Computed values

DFT (r2SCAN) run on CaPd2InGa (space group P4/nmm), (100) face, 6.5 Å thick film finished: D(E) averaged from about 0.2 eV below to about 0.2 eV above E_F = 0.381 states/eV per atom
DFT (r2SCAN) run on MoMn2B4 (space group Immm), (100) face, 7.5 Å thick film finished: D(E) averaged from about 0.2 eV below to about 0.2 eV above E_F = 0.334 states/eV per atom, spin polarization near the Fermi level = -11.28 %, largest atomic spin magnetic moment = 3.083 μ_B
DFT (r2SCAN) run on Ga3NAsSb (space group Cm) finished: D(E) averaged from about 0.2 eV below to about 0.2 eV above E_F = 0.099 states/eV per atom
DFT (r2SCAN) run on Co2C (space group Pnnm) finished: D(E) averaged from about 0.2 eV below to about 0.2 eV above E_F = 0.875 states/eV per atom
hybrid DFT (HSE06) run on WMo3Ru4 (space group P-6m2) finished: D(E) averaged from about 0.2 eV below to about 0.2 eV above E_F = 0.635 states/eV per atom
hybrid DFT (HSE06) run on Hf2RuRh (space group Fm-3m), (110) face, 6.8 Å thick film (remark: doubtful) finished: D(E) averaged from about 0.2 eV below to about 0.2 eV above E_F = 0.490 states/eV per atom
hybrid DFT (HSE06) run on Ta2Mo (space group C2/m), (100) face, 12.0 Å thick film (remark: doubtful) finished: D(E) averaged from about 0.2 eV below to about 0.2 eV above E_F = 0.848 states/eV per atom
DFT (PBEsol) run on SrPdP (space group P63/mmc), (11-20) face, 10.2 Å thick film finished: D(E) averaged from about 0.2 eV below to about 0.2 eV above E_F = 0.701 states/eV per atom
DFT (r2SCAN) run on Hf5Zn3 (space group P4/mmm), (110) face, 4.5 Å thick film finished: D(E) averaged from about 0.2 eV below to about 0.2 eV above E_F = 1.181 states/eV per atom
DFT (LDA) run on ScCo4Sb2 (space group P42/mnm), (100) surface, 7.3 Å film finished: D(E) averaged from about 0.2 eV below to about 0.2 eV above E_F = 1.432 states/eV per atom, spin polarization near the Fermi level = -56.21 %, largest atomic spin magnetic moment = 1.650 μ_B
TASK run on La2PdAl6 (space group P-3m1), (10-10) face, 15.7 Å thick film finished: D(E) averaged from about 0.2 eV below to about 0.2 eV above E_F = 0.474 states/eV per atom
DFT (LDA) run on CuTeSe (space group P213), (001) face, 6.3 Å thick film finished: D(E) averaged from about 0.2 eV below to about 0.2 eV above E_F = 0.835 states/eV per atom
DFT (r2SCAN) run on WP2 (space group C2/m), (010) face, 4.7 Å thick film finished: D(E) averaged from about 0.2 eV below to about 0.2 eV above E_F = 0.549 states/eV per atom
DFT (PBEsol) run on PtPdTe3Se (space group P3m1), sheet, thickness of 3 layers finished: D(E) averaged from about 0.2 eV below to about 0.2 eV above E_F = 0.457 states/eV per atom
HSE12s run on Au2Ni3Sn2 (space group R-3m), (0001) surface, 13.5 Å film finished: D(E) averaged from about 0.2 eV below to about 0.2 eV above E_F = 0.342 states/eV per atom
DFT (PBEsol) run on AuGa2, (111) film, approximately 10 Å thick, with Sb on the outermost Ga sites finished: D(E) averaged from about 0.2 eV below to about 0.2 eV above E_F = 0.336 states/eV per atom
DFT (PBEsol) run on MgScZnIn (space group F-43m), (110) face, 16.8 Å thick film finished: D(E) averaged from about 0.2 eV below to about 0.2 eV above E_F = 0.438 states/eV per atom
DFT (PBEsol) run on CaZnGa3 (space group I-4m2), (100) face, 8.3 Å thick film finished: D(E) averaged from about 0.2 eV below to about 0.2 eV above E_F = 0.400 states/eV per atom
r2SCAN+D3(BJ)-ATM run on RhPt8Pd2 (space group C2/m), (001) surface, 11.9 Å film finished: D(E) averaged from about 0.2 eV below to about 0.2 eV above E_F = 1.722 states/eV per atom
hybrid DFT (HSE06) run on Hf4ZrC5 (space group I4/m), (110) surface, 10.3 Å film finished: D(E) averaged from about 0.2 eV below to about 0.2 eV above E_F = 0.079 states/eV per atom
OFR2 run on Pt3Pd2Zn4 (space group P-3m1), (11-20) face, 8.5 Å thick film finished: D(E) averaged from about 0.2 eV below to about 0.2 eV above E_F = 0.340 states/eV per atom
hybrid DFT (HSE06) run on WCo (space group R-3m), (11-20) face, 8.0 Å thick film finished: D(E) averaged from about 0.2 eV below to about 0.2 eV above E_F = 0.545 states/eV per atom, spin polarization near the Fermi level = -2.98 %, largest atomic spin magnetic moment = 2.039 μ_B
r2SCAN+D3(BJ)-ATM+SOC run on TaMoSe4 (space group Pm), sheet, thickness of 2 layers finished: D(E) averaged from about 0.2 eV below to about 0.2 eV above E_F = 0.490 states/eV per atom
DFT (PBEsol) run on FeCoAl2 (space group Fm-3m) finished: D(E) averaged from about 0.2 eV below to about 0.2 eV above E_F = 0.915 states/eV per atom, Fermi-surface average of v_F = 2.890 10⁵ m/s